We ran r2SCAN+U on TiRuO4 [P21/c] and found that its calculated least direct gap is 1.65 eV.